DFT results

* monoclinic LaCrO4Cl (C2/m, #12): HSE theoretical smallest valence-to-conduction band separation at the same k-point 3.15 eV, theoretical band gap with SOC 2.86 eV
* trigonal TlCoAsCl6 (P312, #149): HSE theoretical smallest valence-to-conduction band separation at the same k-point 3.62 eV, theoretical band gap with SOC 3.31 eV
* monoclinic InTa(PO4)2(SO4) (Cc, #9): HSE theoretical smallest valence-to-conduction band separation at the same k-point 5.08 eV, theoretical band gap with SOC 5.03 eV, theoretical smallest same-k valence-to-conduction gap with SOC 5.03 eV
* C14H14N4O6 (P-1): HSE theoretical smallest valence-to-conduction band separation at the same k-point 3.25 eV, theoretical band gap with SOC 3.21 eV
* Li3MnRhO6 (C2): HSE theoretical smallest valence-to-conduction band separation at the same k-point 1.49 eV
* monoclinic CmSbO4 (P2_1/c, #14): HSE theoretical smallest valence-to-conduction band separation at the same k-point 3.24 eV, theoretical band gap with SOC 2.82 eV
* trigonal MgCo(OH)2Cl2 (P3m1, #156): r2SCAN+U+rVV10 theoretical smallest valence-to-conduction band separation at the same k-point 3.78 eV
* SrCaCr2O8 (I-4m2): HSE theoretical smallest valence-to-conduction band separation at the same k-point 3.79 eV, theoretical band gap with SOC 3.79 eV
* trigonal strontium aluminum hafnium oxide (Sr3Al2HfO8) (P-3m1, #164): HSE theoretical smallest valence-to-conduction band separation at the same k-point 5.31 eV, theoretical band gap with SOC 5.22 eV, theoretical smallest same-k valence-to-conduction gap with SOC 5.30 eV
* La3ZnO6 (Cmc21): HSE theoretical smallest valence-to-conduction band separation at the same k-point 0.86 eV
* half-Heusler TiCoSb (F-43m): HSE theoretical smallest valence-to-conduction band separation at the same k-point 2.40 eV, theoretical band gap with SOC 1.39 eV, theoretical smallest same-k valence-to-conduction gap with SOC 2.37 eV
* monoclinic strontium actinium bismuth oxide (Sr2AcBiO6) (P2_1/c, #14): HSE theoretical smallest valence-to-conduction band separation at the same k-point 3.83 eV, theoretical band gap with SOC 3.28 eV, theoretical smallest same-k valence-to-conduction gap with SOC 3.81 eV
* trigonal rubidium lithium chromium bromide (Rb2LiCrBr6) (P-3m1, #164): HSE theoretical smallest valence-to-conduction band separation at the same k-point 3.11 eV
* triclinic Ca2LaCu2GaO7 (P1, #1): r²SCAN theoretical smallest valence-to-conduction band separation at the same k-point 0.88 eV
* tetragonal Ba3Sr9Al4O16F4 (P422, #89): HSE theoretical smallest valence-to-conduction band separation at the same k-point 6.19 eV, theoretical band gap with SOC 6.06 eV
* monoclinic C12H16O2 (P2_1/c, #14): HSE theoretical smallest valence-to-conduction band separation at the same k-point 5.05 eV, theoretical band gap with SOC 5.03 eV
* trigonal LiGeSbTe3 (P3m1, #156): HSE theoretical smallest valence-to-conduction band separation at the same k-point 1.19 eV, theoretical band gap with SOC 0.64 eV, theoretical smallest same-k valence-to-conduction gap with SOC 0.74 eV
* triclinic C10H17N3O5 (P-1, #2): r2SCAN+rVV10 theoretical smallest valence-to-conduction band separation at the same k-point 3.50 eV
* PtUSe4 (P2/m): HSE theoretical smallest valence-to-conduction band separation at the same k-point 0.81 eV
* C12H14N6O (Cc): HSE theoretical smallest valence-to-conduction band separation at the same k-point 5.73 eV, theoretical band gap with SOC 5.73 eV
* orthorhombic sodium indium oxide (Na5InO4) (Pbca, #61): r²SCAN theoretical smallest valence-to-conduction band separation at the same k-point 2.29 eV
* monoclinic C7H12O6 (P2_1, #4): HSE theoretical smallest valence-to-conduction band separation at the same k-point 5.88 eV, theoretical band gap with SOC 5.79 eV
* orthorhombic francium terbium zinc selenide (FrTbZnSe3) (Cmcm, #63): r2SCAN+rVV10 (remark: 4f levels left out) theoretical smallest valence-to-conduction band separation at the same k-point 2.48 eV, theoretical band gap with SOC 2.36 eV, theoretical smallest same-k valence-to-conduction gap with SOC 2.36 eV
* rhombohedral C21H30AuF6Sb (R3, #146): HSE theoretical smallest valence-to-conduction band separation at the same k-point 4.70 eV, theoretical band gap with SOC 4.67 eV, theoretical smallest same-k valence-to-conduction gap with SOC 4.67 eV